Simulation summary

compound & system & method & remark & result \\
\hline
low-density a-InGaZnO4 model with ρ = 5.24 g·cm⁻³ & O atom (bonded to 2 Ga and 1 Zn; 2.50 Å from the defect) at an O vacancy with one H 3.1 Å away (charge -1; as H on metal; the missing O was bonded to 1 In, 2 Ga and 1 Zn; the metals nearest to the vacant site are Zn at 1.6 Å, In at 2.0 Å, Ga at 2.3 Å, In at 3.2 Å and Ga at 3.4 Å) & r2SCAN meta-GGA & such values missed their lab check; a learned potential made the glass; it may ionize in a larger cell; metals trap two of the electrons, and in HSE06 such forms are almost never as stable as charge +1 & quadrupole coupling C_Q of ¹⁷O 5.97 MHz; field-gradient asymmetry η 0.69 \\
amorphous indium gallium oxide with an atomic In:Ga ratio of 2:1 & O atom (bonded to 3 In and 1 Ga at 1.93 to 2.34 Å), non-defective cell, melt-quench realization 4 & HSE06 on r2SCAN geometries & such values missed their lab check; a learned potential made the glass & quadrupole coupling C_Q of ¹⁷O -1.07 MHz \\
amorphous mixed oxide of indium, gallium and zinc in the atomic proportions 10:1:1 & O atom (bonded to 4 In; 2.85 Å from the defect) at an O vacancy holding one H (charge +1; as H on metal; the missing O was bonded to 2 In and 1 Ga; nearest metals In at 1.8 Å, In at 2.2 Å, Ga at 2.8 Å, In at 3.2 Å and In at 3.6 Å) & r2SCAN meta-GGA & such values missed their lab check; a learned potential made the glass & quadrupole coupling C_Q of ¹⁷O -2.26 MHz; field-gradient asymmetry η 0.74 \\
amorphous indium zinc oxide with an atomic In:Zn ratio of 1:2 & O atom (bonded to 2 In and 2 Zn; 3.41 Å from the defect) at an O vacancy with one H 2.4 Å away (charge -1; as H on metal; the missing O was bonded to 2 In and 2 Zn; the metals nearest to the vacant site are In at 1.8 Å, Zn at 2.2 Å, In at 2.4 Å, Zn at 2.4 Å and Zn at 3.5 Å) & HSE06 on r2SCAN geometries & such values missed their lab check; a learned potential made the glass; it may ionize in a larger cell; metals trap two of the electrons, and in HSE06 such forms are almost never as stable as charge +1 & quadrupole coupling C_Q of ¹⁷O 2.56 MHz \\
amorphous Ga-Zn oxide (Ga:Zn = 1:1) & O atom (bonded to 1 Ga and 2 Zn; 2.87 Å from the defect) at an O vacancy holding one H (charge -1; as H on metal; the missing O was bonded to 1 Ga and 3 Zn; nearest metals Ga at 1.8 Å, Zn at 2.6 Å, Zn at 2.6 Å, Zn at 2.7 Å and Ga at 2.8 Å) & r2SCAN meta-GGA & such values missed their lab check; a learned potential made the glass; metals trap two of the electrons; includes a lasting rearrangement of the glass & quadrupole coupling C_Q of ¹⁷O 5.31 MHz; field-gradient asymmetry η 0.69 \\
amorphous mixed oxide of indium, gallium and zinc in the atomic proportions 1:2:1 & O atom (bonded to 3 Ga; 2.36 Å from the defect) at an O vacancy with two H 2.2 and 4.7 Å away (charge +2; as one H on metal and a hydroxyl; the missing O was bonded to 2 In, 1 Ga and 1 Zn; the metals nearest to the vacant site are Zn at 2.0 Å, Ga at 2.1 Å, In at 2.5 Å, In at 2.9 Å and Ga at 3.2 Å) & HSE06 on r2SCAN geometries & such values missed their lab check; a learned potential made the glass & quadrupole coupling C_Q of ¹⁷O 5.71 MHz \\
amorphous gallium zinc oxide with an atomic Ga:Zn ratio of 5:1 & O atom (bonded to 3 Ga; 3.07 Å from the defect) at an O vacancy (charge 0; the missing O was bonded to 3 Ga; nearest metals Ga at 1.5 Å, Ga at 1.6 Å, Ga at 2.2 Å, Ga at 3.1 Å and Zn at 3.5 Å) & HSE06 on r2SCAN geometries & such values missed their lab check; a learned potential made the glass & quadrupole coupling C_Q of ¹⁷O 5.16 MHz \\
amorphous gallium zinc oxide with an atomic Ga:Zn ratio of 1:2 & O atom (bonded to 2 Ga and 2 Zn; 3.36 Å from the defect) at an O vacancy (charge 0; the missing O was bonded to 2 Ga and 1 Zn; nearest metals Zn at 1.5 Å, Ga at 1.9 Å, Ga at 2.4 Å, Zn at 3.2 Å and Zn at 3.4 Å) & r2SCAN meta-GGA & such values missed their lab check; a learned potential made the glass; the sign means little, as η is near 1 & quadrupole coupling C_Q of ¹⁷O 2.21 MHz; field-gradient asymmetry η 0.96 \\
amorphous indium gallium oxide with an atomic In:Ga ratio of 1:2 & O atom (bonded to 1 In and 2 Ga; 3.06 Å from the defect) at an O vacancy holding two H (charge +2; as one H on metal and a hydroxyl; the missing O was bonded to 2 In and 1 Ga; nearest metals Ga at 1.9 Å, In at 2.7 Å, Ga at 3.0 Å, Ga at 3.2 Å and In at 3.4 Å) & LAK on r2SCAN geometries & such values missed their lab check; a learned potential made the glass & quadrupole coupling C_Q of ¹⁷O 4.31 MHz \\
amorphous gallium zinc oxide with an atomic Ga:Zn ratio of 1:5 & O atom (bonded to 4 Zn; 3.07 Å from the defect) at interstitial H (charge +1; as a hydroxyl; nearest metals Zn at 2.4 Å, Zn at 2.4 Å, Zn at 2.5 Å, Zn at 2.6 Å and Zn at 2.8 Å) & r2SCAN meta-GGA & such values missed their lab check; a learned potential made the glass; includes a lasting rearrangement of the glass & quadrupole coupling C_Q of ¹⁷O 3.70 MHz; field-gradient asymmetry η 0.54 \\
amorphous mixed oxide of indium, gallium and zinc in the atomic proportions 1:1:4 & O atom (bonded to 2 Ga and 1 Zn; 2.95 Å from the defect) at an O vacancy (charge 0; the missing O was bonded to 1 In, 1 Ga and 2 Zn; nearest metals Ga at 1.6 Å, Zn at 1.7 Å, In at 2.1 Å, Zn at 2.6 Å and Ga at 3.3 Å) & r2SCAN meta-GGA & such values missed their lab check; a learned potential made the glass & quadrupole coupling C_Q of ¹⁷O 3.63 MHz; field-gradient asymmetry η 0.78 \\
amorphous indium zinc oxide with an atomic In:Zn ratio of 2:1 & O atom (bonded to 4 In; 2.79 Å from the defect) at an O vacancy holding two H (charge +2; as one H on metal and a hydroxyl; the missing O was bonded to 4 In; nearest metals In at 2.1 Å, In at 2.3 Å, In at 2.3 Å, In at 2.7 Å and Zn at 3.7 Å) & r2SCAN meta-GGA & such values missed their lab check; a learned potential made the glass & quadrupole coupling C_Q of ¹⁷O 3.12 MHz; field-gradient asymmetry η 0.37 \\